Calculated properties

We ran PBEsol ΔSCF on r2SCAN+rVV10 geometries on a C atom (in C10H25HfN2O; bonded to 3 H and C; one of 5 alike) of the adsorbed product of the step O-Hf(NEtMe)3* + tBuOH → O-Hf(NEtMe)2(OtBu)* + HNEtMe (earlier: Hf(NEtMe)4 binds at O-H and loses NEtMe as HNEtMe) on (101) face of alpha-cristobalite SiO2 carrying 4.9 hydroxyls per square nanometre as single silanols (θ = 0.61 nm⁻²) (remark: not checked against measurements; the product may have lower forms) and found that its core-level C 1s binding-energy shift (relative to C bonded to 3 H and C in gaseous tBuOH) is -0.58 eV. We ran r2SCAN on an O atom (bonded to 2 Ga and 1 Zn; 2.43 Å from the defect) at interstitial H (charge -1; as H on metal; nearest metals Zn at 1.6 Å, Ga at 1.7 Å, Ga at 3.5 Å, In at 3.5 Å and In at 3.6 Å) in amorphous InGaZnO_x (In/Ga/Zn molar ratio 1/1/2) (remark: not checked against measurements; a learned potential made the glass; usually not the lowest form at this charge; without the cell's charged background, about 0.2 eV higher per unit of positive charge; with the core hole its sign may differ) and found that its initial-state O 1s binding-energy shift (relative to its element's mean in the defect-free film) is -0.08 eV and its initial-state O 1s binding-energy shift (relative to the same atom without the defect) is -0.65 eV. We ran PBEsol on Pr-doped m-Hf0.5Zr0.5O2 (P21/c), 6.25 cat% Pr, with 1.56% compensating O vacancies (stress-free, Hf15Zr15Pr2O63 SQS supercell, one configuration) (remark: not checked against measurements) and found that its energy relative to the polar Pca21 phase is -33.1 meV per formula unit. We ran HSE06 on the As_Si-Cl_i associate in diamond cubic Si in Fd-3m (total magnetization (μB): 0 for q = +2, 1 for q = +1) (remark: one charge is never the lowest (negative U); the pair isn't bound at some charges; such values missed their lab check) and found that its emission width at 0 K (electron capture at charge +2) is 0.10 eV and its emission width at 0 K (hole capture at charge +1) is 0.19 eV. When adsorbed NO on bare Cu(100) (molecular adsorbate, areal density 0.99 nm⁻²) is calculated with rev-vdW-DF2, the shortest bond from adsorbate N to surface Cu is 2.10 Å. We ran HSE06-D3(BJ)//r2SCAN+rVV10 on the etch step (*Ge)2(*GeH)Si(OH) + HF(g) + HF(g) → (*Ge)2(*GeH)SiF + HF(g) + H2O(g) (HF replacing OH, with a second HF as the proton's relay) on slab of Si0.5Ge0.5(100) with OH and H bonded to the Si and Ge atoms of each dimer, respectively, on alternating sides of the row (Si site with initial bond lengths Si-O 1.66 Å and Si-Ge 2.39, 2.39, 2.46 Å, breaking the 1.66 Å bond, 1.22 nm² cell) (remark: r2SCAN+rVV10 missed its lab check on barriers; one random arrangement of the alloy) and found that its activation barrier (from the adsorbed state) is 1.09 eV and its overall barrier (largest rise from any state to a later one, desorption included) is 1.09 eV. When Cr migration by the vacancy mechanism in RuSi in Pm-3m (on Ru's site, paired with a vacancy of Ru, rich limits set by the pure elements or spontaneous vacancies, ignoring other compounds) is calculated with optB86b-vdW on r2SCAN geometries (remark: the same calculation in r2SCAN missed its lab check; may not be converged with the cell's size; an upper bound; sensitive to the numerical settings; diffusion in real samples may be far faster), the activation energy of diffusion with equilibrium vacancies (Ru-rich) is 4.87 eV and the activation energy of diffusion with equilibrium vacancies (Si-rich) is 4.26 eV. We ran r2SCAN+rVV10 on Sn(NMe2)4 adsorbed on hydroxylated monoclinic HfO2(001), with 7.6 bridging OH per nm² (molecular adsorbate, areal density 0.95 nm⁻²) (remark: not checked against measurements; at best metastable, as a reacted form is lower in r2SCAN+rVV10) and found that its adsorption energy (negative if bound) is -2.14 eV. We ran optB86b-vdW on r2SCAN geometries on vacancy-mediated Au diffusion in IrAl in Pm-3m (substituting for Ir, as a complex with a vacant Ir site) (remark: not checked against measurements) and found that its solute-vacancy binding energy (positive if they attract) is 0.00 eV. We ran r2SCAN on the point defect Bi_Y in cubic Y2O3 (q = -2, 6-fold coordinated Y site, host Y–O bond lengths 2.25–2.33 Å) (remark: such values missed their lab check, which had only other elements) and found that its initial-state Y 3d binding-energy shift from the perfect crystal (one atom 3.4 Å from the defect's centre, the lower in value of 2 sorts there) is -0.57 eV, its initial-state Y 3d binding-energy shift from the perfect crystal (mean over 2 atoms 3.4 Å from the defect's centre, the higher in value of 2 sorts there) is -0.47 eV, its initial-state Y 3d binding-energy shift from the perfect crystal (one atom 3.5 Å from the defect's centre) is -0.53 eV, its initial-state Y 3d binding-energy shift from the perfect crystal (mean over 2 atoms 3.6 Å from the defect's centre) is -0.56 eV, its initial-state Y 3d binding-energy shift from the perfect crystal (one atom 3.7 Å from the defect's centre) is -0.74 eV and its initial-state Y 3d binding-energy shift from the perfect crystal (one atom 4.0 Å from the defect's centre) is -0.63 eV. When one Ga atom on free-standing monolayer 1H-MoS2 with O substituting both S atoms of one column (at its adsorption site) is calculated with r2SCAN+rVV10 (remark: this method missed its lab check), the distance from the sheet's mid-plane is 3.08 Å. We ran r2SCAN on an In atom (bonded to 5 O; 3.37 Å from the defect) at interstitial H (charge -1; as a hydroxyl; nearest metals Zn at 2.5 Å, Zn at 2.5 Å, In at 2.7 Å, Ga at 2.7 Å and Zn at 3.2 Å) in amorphous InGaZnO_x (In/Ga/Zn molar ratio 2/1/3) (remark: such values missed their lab check, which had only other elements; a learned potential made the glass; it may ionize in a larger cell; metals trap two of the electrons, and in HSE06 such forms are almost never as stable as charge +1) and found that its quadrupole coupling C_Q of ¹¹⁵In is 211 MHz and its field-gradient asymmetry η is 0.46.